First-principles data

Calculations on Al3 P2 Sb1 in P3m1 with DFT (PBEsol) (remark: without LO-TO splitting) yield a highest phonon wavenumber at q = 0 (without LO–TO splitting) of 429 cm⁻¹.
With DFT (PBE), we obtain for wurtzite SnC in P63mc ((0001) biaxial strain, ε∥ = +1.5%, ε⊥ = 0) (remark: doubtful) a mean high-frequency relative permittivity of 11.12.
Calculations on ilmenite-type MgGeO3 with r2SCAN+D3(BJ) yield a C33 of 320.1 GPa, a C44 of 95.73 GPa, a Hill-averaged Poisson ratio of 0.259, an aggregate compressional wave velocity VP of 8.245 km/s, an isotropic aggregate VS of 4.702 km/s and a Debye temperature (elastic) of 732.0 K. In experiments on it, the longitudinal speed of sound is 7.97 km/s (ilmenite structure, polycrystal) and the transverse speed of sound is 4.21 km/s (ilmenite structure, polycrystal).
Calculations on Ta3WVC5 in R3m with PET-OMat-S (machine-learned potential) (remark: without LO-TO splitting) yield a highest phonon wavenumber at q = 0 (without LO–TO splitting) of 656 cm⁻¹.
Calculations on O8 Ru3 Ti1 in P2/m with SevenNet-l3i5 (machine-learned potential) yield an E_f of -1.48 eV per atom.
With DFT (PBE), we obtain for Al1 In2 N4 Sc1 in C2 an average electron effective mass of 0.19 mₑ.
Calculations on β-Lu2Si2O7 with DFT (r2SCAN) yield a lowest zone-center optical phonon frequency (negative if imaginary) of 90.85 cm⁻¹.
Calculations on Cd2 F6 Zn1 in P-3m1 with DFT (PBEsol) (remark: doubtful) yield a mh* (harmonic average over directions) of 3.697 mₑ.